compound & space group & case & theory & remark & result \\
\hline
Sr3In3Ge2TaO14 & P321 & - & DFT (PBEsol) & - & lowest optical phonon frequency at Γ (imaginary shown as negative) -87.35 1/cm; orientationally averaged electronic relative permittivity ε$_{r}$,∞ 3.799; long-wavelength refractive index n$_{∞}$ averaged over polarisation directions 1.949; optical anisotropy Δn (n$_{e}$ − n$_{o}$) 0.122 \\
AgPd4Sn & F-43m & - & SevenNet-l3i5 (machine-learned potential) & without LO-TO splitting & maximum zone-center phonon frequency (no LO-TO splitting) 288 1/cm \\
Ti$_{2}$HfSe$_{6}$ & C2/m & -2.4% (001) biaxial strain & MACE-MPA-0 (machine-learned potential) & - & strain energy E$_{s}$ 6.415 meV per atom; mean in-plane stress (negative in compression) -1.769 GPa \\
Al$_{3}$Rh$_{3}$Co$_{2}$ & P4/mmm & - & r2SCAN meta-GGA & without LO-TO splitting & maximum zone-center phonon frequency (no LO-TO splitting) 384 1/cm \\
Cd$_{6}$TeS$_{5}$ & P31m & - & Stillinger-Weber (force field) & - & C$_{44}$ 34.05 GPa; Poisson's ratio ν$_{H}$ in the Hill approximation 0.238; isotropic aggregate V$_{P}$ 4.572 km/s; polycrystalline transverse sound velocity 2.680 km/s; elastic Debye temperature θ$_{D}$ 297.9 K \\
Au2SnSb & P4/mmm & - & rMS-RPBEl & - & DOS within ~0.2 eV of E$_{F}$ 0.433 states/eV per atom; ⟨v$_{F}$⟩ 11.74 10⁵ m/s \\
CuMo$_{2}$Al$_{3}$ & P4/mmm & in the unit cell of Ti$_{3}$Mo$_{2}$Cu & r2SCAN+SOC & - & theoretical band gap 0.00 eV \\
Al3MoC4 & R-3m & on the lattice of Ti3MoC4 & r2SCAN meta-GGA & - & C$_{33}$ 400.7 GPa; C$_{44}$ 49.79 GPa; Poisson's ratio ν$_{H}$ in the Hill approximation 0.313; isotropic aggregate V$_{P}$ 8.059 km/s; polycrystalline transverse sound velocity 4.206 km/s; elastic Debye temperature θ$_{D}$ 647.0 K \\
In$_{4}$Ag$_{4}$Se$_{5}$S$_{3}$ & P1 & -2% (001) biaxial strain & r2SCAN meta-GGA & - & strain energy E$_{s}$ 4.294 meV per atom; mean in-plane stress (negative in compression) -1.233 GPa \\
In$_{2}$La$_{2}$ZnMg & Cmcm & - & DFT (PBEsol) & doubtful: it relaxed to a cell whose proportions differ from the given one's by over 8% & isotropic aggregate V$_{P}$ 3.577 km/s; polycrystalline transverse sound velocity 1.901 km/s; elastic Debye temperature θ$_{D}$ 211.9 K \\
PtIr3Ge2 & P-6m2 & - & vdW-DF & doubtful: it includes the strain energy of another functional's geometry & enthalpy of formation 0.14 eV/atom \\
Zn$_{7}$Se$_{5}$Te$_{2}$ & R3m & - & Stillinger-Weber (force field) & without LO-TO splitting & maximum zone-center phonon frequency (no LO-TO splitting) 326 1/cm \\